Computed values

Within DFT-PBEsol, the point defect Ni_Si in triclinic ZnHf2Si (space group P-1) (1 in 8) is found to have a density of states within about 0.4 eV of the Fermi energy of 0.675 states/eV per atom.

Within r2SCAN+D3(BJ)-ATM, the point defect Vac_P^{0} (8-fold site) in orthorhombic MgBa2P2 (space group Cmc21) (30-atom cell) (remark: doubtful: the moment doesn't fit the electron count, so bands are partly filled on this k-mesh) is found to have a net magnetic moment of the simulation cell (spin only) of 0.833 μ_B and a highest spin moment of any atom of 0.078 μ_B.

Within DFT-PBEsol, a neutral Sn vacancy in Y10Sn3As3 (space group P-62m) (32-atom cell, from the pure elements) is found to have an E_form of 3.4 eV.

Within DFT-PBEsol, the (10-10) surface of trigonal Ni2CoFe (space group P-3m1) (8.5 Å film) is found to have a mean NN distance of 2.412 Å, a slab thickness d between the centres of the outermost atoms of 7.562 Å and a minimum interatomic distance of 2.369 Å.

Within SCAN+rVV10, rhombohedral Sn2AgSb (space group R-3m) (remark: doubtful: it includes the strain energy of another functional's geometry) is found to have an E_f of 0.1 eV per atom.

Within optB88-vdW, the (110) surface of AuCuIn (space group I4mm) (9.6 Å film) (remark: doubtful) is found to have a density of states within about 0.2 eV of the Fermi energy of 0.335 states/eV per atom.

Within MS2, triclinic Rb4SiO4 (rubidium orthosilicate) (space group P-1) (remark: doubtful: it includes the strain energy of another functional's geometry) is found to have an E_f of -1.9 eV per atom.

The (11-20) surface of Zr4AsN2S (space group P-6m2) (5.1 Å film) was studied in r2SCAN+D3(BJ), where its density of states within about 0.2 eV of the Fermi energy equals 0.317 states/eV per atom.

Within MS1, the (110) surface of tetragonal Sc4YMg (space group P4/mmm) (9.4 Å film) (remark: doubtful: it includes the strain energy of another functional's geometry) is found to have a surface energy σ of 1.1 J/m².

The (11-20) surface of hexagonal MoNbN2 (space group P63/mmc) (7.2 Å film) was studied in PET-MAD-S 1.6 (machine-learned potential), where its surface energy σ equals 2.8 J/m².

Within DFT-r2SCAN, rhombohedral ordered HfAs0.5P0.5 (space group R3m) is found to have an E_f of -1.3 eV per atom.

Within DFT-HSE06, the (010) surface of monoclinic AlCuPt4Co2 (space group Cm) (5.4 Å film) is found to have a net spin moment of 0.6 μB per atom.